{"formula": "Sr3Al2Ge3O12", "sg": "Ia-3d", "case": "interstitial Mg", "xc": "r²SCAN, against HSE06's band edges", "donor level below the CBM [eV]": 1.81, "ionisation energy of the defect's deepest level with respect to the closer band edge [eV]": 1.81}
{"formula": "AgCu3I4", "sg": "I-42m", "case": "point defect H_{i}", "xc": "r²SCAN, against HSE06's band edges", "donor level below the CBM [eV]": 2.45, "acceptor ionisation energy (E_A − E_V) [eV]": 1.09, "ionisation energy of the defect's deepest level with respect to the closer band edge [eV]": 1.09, "ΔE_form(H_i, q = +1) at the VBM [eV]": 1.47}
{"formula": "Cd3Ga2S6", "sg": "Fdd2", "case": "point defect P_{S}", "xc": "r²SCAN, against HSE06's band edges", "donor level below the CBM [eV]": 1.57, "acceptor ionisation energy (E_A − E_V) [eV]": 1.59, "ionisation energy of the defect's deepest level with respect to the closer band edge [eV]": 0.99, "peak position of the acceptor luminescence band [eV]": 1.02, "classical capture barrier height in the configuration coordinate diagram [eV]": 0.46}
{"formula": "Ra2SnO4", "sg": "I4/mmm", "case": "point defect Cl_{i}", "xc": "r²SCAN, against HSE06's band edges", "donor level below the CBM [eV]": 2.49}
{"formula": "Zn2I2BrCl", "sg": "Cmc21", "case": "point defect Cr_{Zn}", "xc": "r²SCAN+rVV10, against HSE06's band edges", "remark": "relaxed again to a b axis 11% shorter than its try's", "donor level below the CBM [eV]": 2.88, "acceptor ionisation energy (E_A − E_V) [eV]": 2.17, "Cr defect level depth (deepest level) [eV]": 0.95}
{"formula": "LiCuZnSiS4", "sg": "Pc", "case": "Ni on Cu's site", "xc": "r²SCAN, against HSE06's band edges", "donor level below the CBM [eV]": 2.57, "acceptor ionisation energy (E_A − E_V) [eV]": 2.57, "ionisation energy of the defect's deepest level with respect to the closer band edge [eV]": 1.10, "peak position of the acceptor luminescence band [eV]": 2.28, "classical capture barrier height in the configuration coordinate diagram [eV]": 4.54}
{"formula": "orthorhombic bismuth niobate", "case": "point defect Zr_{Nb}", "xc": "r²SCAN, against HSE06's band edges", "donor level below the CBM [eV]": 3.50}
{"formula": "cotunnite hafnium oxide", "sg": "Pnma", "case": "point defect Cu_{i}", "xc": "r²SCAN, against HSE06's band edges", "donor level below the CBM [eV]": 0.03, "ionisation energy of the defect's deepest level with respect to the closer band edge [eV]": 1.87}